Computed values

InCrS3, 2D form
functional: WC
largest atomic spin magnetic moment: 2.802 μB

LiCaUF8 (I-4, No. 82)
functional: LDA+U
largest atomic spin magnetic moment: 1.031 μB

copper(II) tantalate (CuTa2O6) (P-1, No. 2), (001)-oriented surface, d_slab = 17.8 Å
functional: rMS-RPBEl
remark: not the ground state
largest atomic spin magnetic moment: 0.679 μB

MgInF5 (C2/c), neutral F vacancy (site 1 of 3), 28-atom cell
functional: PBEsol
remark: doubtful: differences from other cells or methods may come from unequal k-meshes, smearings or other settings
largest atomic spin magnetic moment: 0.141 μB